DFT results

Ag2ZnSiTe4 (space group I-42m) / r2SCAN+rVV10 / rms displacement along one axis at 298 K (Ag) 0.179 Å / rms displacement along one axis at 298 K (Zn) 0.142 Å / rms displacement along one axis at 298 K (Si) 0.112 Å / rms displacement along one axis at 298 K (Te) 0.129 Å
Ce2(CN2)N2 (space group P-3m1) / r2SCAN / rms displacement along one axis at 298 K (Ce) 0.069 Å / rms displacement along one axis at 298 K (C) 0.091 Å / rms displacement along one axis at 298 K (N) 0.097 Å
Nb3AlC2 (space group P63/mmc) / r2SCAN / rms displacement along one axis at 298 K (Nb) 0.050 Å / rms displacement along one axis at 298 K (Al) 0.082 Å / rms displacement along one axis at 298 K (C) 0.059 Å
NaNdO2 (space group I4_1/amd) / r2SCAN / rms displacement along one axis at 298 K (Na) 0.148 Å / rms displacement along one axis at 298 K (Nd) 0.071 Å / rms displacement along one axis at 298 K (O) 0.089 Å
Li2Sn(OH)6·2H2O (space group P2_1/c) / r2SCAN+rVV10 / rms displacement along one axis at 298 K (Li) 0.120 Å / rms displacement along one axis at 298 K (Sn) 0.087 Å / rms displacement along one axis at 298 K (O) 0.111 Å / rms displacement along one axis at 298 K (H) 0.156 Å
Y3BiO3 (space group C2/m) / r2SCAN / rms displacement along one axis at 298 K (Y) 0.078 Å / rms displacement along one axis at 298 K (Bi) 0.084 Å / rms displacement along one axis at 298 K (O) 0.090 Å
MgZnS2 (space group Pna21) / r2SCAN / rms displacement along one axis at 298 K (Mg) 0.109 Å / rms displacement along one axis at 298 K (Zn) 0.108 Å / rms displacement along one axis at 298 K (S) 0.099 Å
Ba2Mn2As2O (space group C2/m) / r2SCAN / rms displacement along one axis at 298 K (Ba) 0.101 Å / rms displacement along one axis at 298 K (Mn) 0.091 Å / rms displacement along one axis at 298 K (As) 0.091 Å / rms displacement along one axis at 298 K (O) 0.110 Å
rhombohedral iron(III) fluoride / r2SCAN+U / rms displacement along one axis at 298 K (Fe) 0.080 Å / rms displacement along one axis at 298 K (F) 0.114 Å
β-zirconium oxide phosphate / r2SCAN / rms displacement along one axis at 298 K (Zr) 0.059 Å / rms displacement along one axis at 298 K (P) 0.060 Å / rms displacement along one axis at 298 K (O) 0.095 Å
CuPt2F12 (space group P-1) / r2SCAN+rVV10 / rms displacement along one axis at 298 K (Cu) 0.088 Å / rms displacement along one axis at 298 K (Pt) 0.088 Å / rms displacement along one axis at 298 K (F) 0.121 Å
Ca3Ce2ZrN6 (space group C2/m) / r2SCAN / rms displacement along one axis at 298 K (Ca) 0.075 Å / rms displacement along one axis at 298 K (Ce) 0.060 Å / rms displacement along one axis at 298 K (Zr) 0.066 Å / rms displacement along one axis at 298 K (N) 0.079 Å